DFT results

Calculations on ScRh6C2Te2 in Pm with GGA-PBEsol yield a mean distance from the Te site to its first shell of neighbours of 2.640 Å.